Calculated properties

Ni2O3 (R-3c), (0001) surface, 6.6 Å film by PBE → work function 5.31 eV
ZnHgSe2 (P63mc, No. 186), (10-10) slab, 7.2 Å thick film by r2SCAN+D3(BJ) → electron affinity 4.52 eV
Hf2CN (P-1, No. 2), B incorporated on the C sublattice, substitution level 1/8 by PBE → substitution energy 0.84 eV
Ga2AlAs3 (Pm) by LDA → theoretical widest gap near the Fermi level 0.403 eV, theoretical gap between filled and empty levels 0.403 eV
Pt2GeSi, slab model of the (001) surface, film thickness ~11 Å, plane indexed on the ordered lattice, Pb replacing the outermost Si atoms by PBEsol → work function 3.88 eV
KRbAl2Ge2O8 (P3) by PBE+D3 (remark: doubtful: it includes the strain energy of another functional's geometry) → formation energy -2.32 eV/atom
CdInAlO4 (R3m), (11-20) surface, 6.6 Å film by PBE+D3 (remark: doubtful: it includes the strain energy of another functional's geometry) → surface energy 1.12 J/m2
GeSi7 (R3m, No. 160), Al incorporated on the Ge sublattice, substitution level 1/4 by PBE (remark: doubtful: it includes the strain energy of another functional's geometry) → substitution energy 0.75 eV
Ge2Si3C3Sn2 (R3m, No. 160), (11-20) slab, 3.6 Å thick film by PBE → surface energy 0.64 J/m2
HgMgSeTe (P3m1, No. 156) by revTPSS (remark: doubtful: the gap is so narrow that the bands may be crossed or inverted) → theoretical band gap 0.10 eV
SnSiO4 (P-421m, No. 113), (100) slab, 4.5 Å thick film by r2SCAN → electron affinity 4.91 eV
Si2GeC (P3m1, No. 156) by PET-MAD-S 1.6 (machine-learned potential) → volume 15.1 Å³/atom
Sn2Au2CuMn3 (Amm2, No. 38) by PBE → density 10.54 g/cm³, mean distance to the nearest neighbour 2.781 Å, lattice constant a 4.482 Å, lattice constant b 5.824 Å, mean distance from Cu to its 12 nearest neighbours 2.884 Å, mean distance from Au to its 12 nearest neighbours 2.893 Å
InScYN3 (P3m1, No. 156), neutral In-on-Y antisite, supercell of 24 atoms by PBEsol → theoretical widest gap near the Fermi level 1.202 eV, theoretical gap between filled and empty levels 1.202 eV
W3TaSe8 (Pmm2, No. 25), neutral W self-interstitial, supercell of 24 atoms by PBE+D3(BJ) → largest shift of a host atom 1.022 Å
aluminum arsenide, (110) slab, 4.1 Å thick film by PBE → mean distance to the nearest neighbour 2.414 Å, distance between the film's outermost nuclei 2.485 Å, shortest distance between two atoms 2.414 Å